First-principles data

compound	symmetry	case	method	remark	work function Φ [eV]
SbVTe2Se2	-	two-dimensional crystal	PBEsol	-	5.05
SnHfGe2 (11-20) surface	R3m	4.3 Å slab	PBE	doubtful: the cells may differ in a second way, such as a distortion that only some of them made, so their differences needn't come from the stated change	3.62
GeSiC (010) surface	Imm2	6.8 Å slab	rVV10	-	4.79
HfZrSi4	Pmma	(100) surface, 7.3 Å film	LDA	-	4.52